Calculated properties

## Ge2 Ni7 Pt1 Si6 in Pm, monoclinic
GGA-PBEsol results
ΔE<sub>f</sub>: -0.55 eV per atom